Simulation summary

Crystal; Space group; System; Method; Remark; Result
CdTeSe₂; C2/m; -; rev-vdW-DF2; -; "D(E) averaged from about 0.2 eV below to about 0.2 eV above EF 0.156 states/eV per atom; arithmetic mean of the Voigt and Reuss shear moduli 18.81 GPa; E_VRH 49.89 GPa; VRH Poisson's ratio 0.326; polycrystalline P-wave velocity 3.414 km s⁻¹; aggregate shear-wave velocity VS 1.735 km s⁻¹"
NbMo₃Se₅Te₃; P3m1; -; r2SCAN+D3(BJ); -; "D(E) averaged from about 0.4 eV below to about 0.4 eV above EF 0.173 states/eV per atom; spin polarization ratio near the Fermi energy -11.49 %; highest spin magnetic moment among all atomic sites 0.498 μ_B"
CdSnSeTe; I-4m2; -; MACE-MPA-0 (machine-learned potential); -; formation energy -0.4 eV per atom
In3Al2Sb3As2; Cm; +1% biaxial strain in the (001) plane; PBEsol; -; "strain-induced change in total energy 1.562 meV/atom; half-trace of the in-plane stress tensor (compression negative) 0.845 GPa"
Pt3Ni3Ge4; Cm; at 2.5 GPa; BLYP; -; D(E) averaged from about 0.2 eV below to about 0.2 eV above EF 0.427 states/eV per atom
intermetallic AgIn₆Sn; P4/mmm; -; PET-MAD-S 1.6 (machine-learned potential); doubtful: it relaxed to a cell whose proportions differ from the given one's by over 8%; minimum optical phonon frequency ω_min at the Γ point (imaginary modes negative) -26.57 cm⁻¹
Zr4Si4Te2SeS; Ama2; -; MACE-MPA-0 (machine-learned potential); doubtful: it relaxed to a cell whose proportions differ from the given one's by over 8%; formation energy -1.0 eV per atom
intermetallic NiPtAu₂Ag₄; Pm; biaxially strained by -3% in the (001) plane; CHGNet 0.3.0 (machine-learned potential); -; "strain-induced change in total energy 17.55 meV/atom; half-trace of the in-plane stress tensor (compression negative) -6.058 GPa"
Ba₂ScAl₃O₈ (barium scandium aluminum oxide); P3; -; OFR2; -; theoretical lowest direct bandgap 3.877 eV
intermetallic Ta₂Mn₃Au; P6₃/mmc; -; PBEsol; without LO-TO splitting; highest-frequency Γ mode without LO–TO splitting 328 cm⁻¹
Fe2AsCl; R3m; -; MACE-MPA-0 (machine-learned potential); -; "elastic constant C44 26.39 GPa; VRH Poisson's ratio 0.296; polycrystalline P-wave velocity 4.143 km s⁻¹; aggregate shear-wave velocity VS 2.230 km s⁻¹; elastic-constant Debye temperature TD 287.3 K"
YGe₃ (yttrium germanide); Cmcm; -; PBEsol; -; atomic volume 20 Å^3/atom
intermetallic FeCo₁₀Ni; Pmm2; pressure: 20 GPa; r²SCAN; -; magnetic moment 1.7 μB/atom
intermetallic Sc₄IrNi₂Zn; R3̄m; uniaxial [11̄00] strain of -0.5%; r²SCAN; -; average lateral strain 0.158 %
beta-acetonitrile (MeCN); Cmc2₁; pressure: 2 GPa; rVV10; -; average electron effective mass 1.04 m0
ordered AlSb₀.₅As₀.₅; P6̄m2; -; BEEF-vdW; -; formation energy 0.0 eV per atom